{"formula": "Ge2InPt7", "sg": "I4/mmm, tetragonal", "xc": "r2SCAN meta-GGA", "permittivity at 633 nm (ε1)": -5.0, "permittivity at 633 nm (ε2)": 26}
{"formula": "Au3CuSr4", "sg": "Pmm2, orthorhombic", "xc": "r2SCAN meta-GGA", "mean Bader basin volume (Sr) [Å³]": 21.8, "mean Bader basin volume (Cu) [Å³]": 31.5, "mean Bader basin volume (Au) [Å³]": 38.3}
{"formula": "HgCdTe2", "sg": "I-42d", "xc": "r2SCAN+rVV10", "electron density of states mass [m_e]": 0.035, "effective density of conduction states at 300 K [per cm³]": 1.7e+17, "distance to the next conduction band [eV]": 1.93, "hole mass [m_e]": 0.53, "hole density of states mass [m_e]": 1.5, "effective density of valence states at 300 K [per cm³]": 4.4e+19}
{"formula": "RaB2C2", "sg": "I4/mcm", "xc": "r2SCAN meta-GGA", "hole mass (in the ab plane) [m_e]": 0.37, "hole mass (along c) [m_e]": 0.73}
{"formula": "CrN", "sg": "P63/mmc, hexagonal", "experiment": "CrN (fcc metal lattice, Fm-3m): formation enthalpy = -123 kJ/mol (298 K)", "xc": "r2SCAN meta-GGA", "formation energy [eV/atom]": -0.8}
{"formula": "At4TeTl2", "sg": "I4/mmm, tetragonal", "xc": "r2SCAN+rVV10", "formation energy [eV/atom]": -0.3}
{"formula": "MgRh2Sc", "sg": "P4/mmm, tetragonal", "xc": "r2SCAN meta-GGA", "permittivity at 633 nm (ε1)": -6.2, "permittivity at 633 nm (ε2)": 14}
{"formula": "Rb2NaAsBr6", "sg": "P21/c", "xc": "r2SCAN+rVV10", "nearest neighbours (As–Br) [Å]": 2.65, "nearest neighbours (Na–Br) [Å]": 2.88, "nearest neighbours (Rb–Br) [Å]": 3.40}
{"formula": "Ag3F12Li4Sr", "sg": "Im-3, cubic", "xc": "r2SCAN meta-GGA", "volume [Å³/atom]": 11}
{"formula": "Sb5Sn4Zn", "sg": "R3m, rhombohedral", "xc": "r2SCAN+rVV10", "formation energy [eV/atom]": 0.1}
{"formula": "GeSe3Te2Y6", "sg": "C2/m, monoclinic", "xc": "r2SCAN+rVV10", "reflectance (450 nm) [%]": 27, "reflectance (550 nm) [%]": 25, "reflectance (633 nm) [%]": 22, "reflectance (650 nm) [%]": 22}
{"formula": "Au2Bi2Cs3K", "sg": "Pm, monoclinic", "xc": "r2SCAN+rVV10", "electrons per atom (filled shells, Bi 6s)": 1.8, "band centre from the valence band top (filled shells, Bi 6s) [eV]": -10.20, "electrons per atom (filled shells, Bi 6p)": 4.3, "band centre from the valence band top (filled shells, Bi 6p) [eV]": -1.30}